Computed values

SiC (Pbca), ion: Cu, by: interstitial, directions: 1 | r²SCAN (on a learned potential's structures, which DFT didn't relax again where its forces were small, with any size correction from that potential's own relaxations) | copper interstitial migration energy along the most favorable pathway: 1.51 eV